orthorhombic VAlB (space group Cmcm) (compare: mixture) was studied in BEEF-vdW, where its DFT formation energy E_form (BEEF-vdW) equals -0.536 eV per atom, its BEEF-vdW ensemble standard deviation of the formation energy equals 0.072 eV per atom, its uncertainty in the energy above the competing-phase mixture equals 14 meV per atom and its fraction of the ensemble in which it is lower in energy than the mixture of competing phases equals 0.0 %. Within BEEF-vdW, rhombohedral ZnGa7Te8 (space group R3m) (compare: mixture) is found to have a DFT formation energy E_form (BEEF-vdW) of -0.350 eV per atom, a BEEF-vdW ensemble standard deviation of the formation energy of 0.041 eV per atom, an uncertainty in the energy above the competing-phase mixture of 23 meV per atom and a fraction of the ensemble in which it is lower in energy than the mixture of competing phases of 3 %. Within BEEF-vdW, NiSi3As (space group P-3m1) (compare: mixture) is found to have a DFT formation energy E_form (BEEF-vdW) of -0.166 eV per atom, a BEEF-vdW ensemble standard deviation of the formation energy of 0.074 eV per atom, an uncertainty in the energy above the competing-phase mixture of 23 meV per atom and a fraction of the ensemble in which it is lower in energy than the mixture of competing phases of 6 %. Experiment gives Be2B (Fm-3m) a formation enthalpy of -16.7 kcal/mol (298 K). Within BEEF-vdW, antifluorite diberyllium boride (compare: mixture) is found to have a DFT formation energy E_form (BEEF-vdW) of 0.048 eV per atom, a BEEF-vdW ensemble standard deviation of the formation energy of 0.113 eV per atom, an uncertainty in the energy above the competing-phase mixture of 68 meV per atom and a fraction of the ensemble in which it is lower in energy than the mixture of competing phases of 9 %. cubic Tc3As7 (space group Im-3m) (compare: mixture) was studied in BEEF-vdW, where its DFT formation energy E_form (BEEF-vdW) equals -0.137 eV per atom, its BEEF-vdW ensemble standard deviation of the formation energy equals 0.121 eV per atom, its uncertainty in the energy above the competing-phase mixture equals 77 meV per atom and its fraction of the ensemble in which it is lower in energy than the mixture of competing phases equals 54 %. Within BEEF-vdW, half-Heusler hafnium nickel stannide (compare: mixture) is found to have a DFT formation energy E_form (BEEF-vdW) of -0.563 eV per atom, a BEEF-vdW ensemble standard deviation of the formation energy of 0.109 eV per atom, an uncertainty in the energy above the competing-phase mixture of 71 meV per atom and a fraction of the ensemble in which it is lower in energy than the mixture of competing phases of 94 %. Within BEEF-vdW, orthorhombic BaSrAl6 (space group Pmm2) (compare: mixture) is found to have a DFT formation energy E_form (BEEF-vdW) of -0.225 eV per atom, a BEEF-vdW ensemble standard deviation of the formation energy of 0.169 eV per atom, an uncertainty in the energy above the competing-phase mixture of 20 meV per atom and a fraction of the ensemble in which it is lower in energy than the mixture of competing phases of 9 %. Ba5Cl2F8 (space group R3m) (compare: mixture) was studied in BEEF-vdW, where its DFT formation energy E_form (BEEF-vdW) equals -3.755 eV per atom, its BEEF-vdW ensemble standard deviation of the formation energy equals 0.250 eV per atom, its uncertainty in the energy above the competing-phase mixture equals 10 meV per atom and its fraction of the ensemble in which it is lower in energy than the mixture of competing phases equals 0.0 %.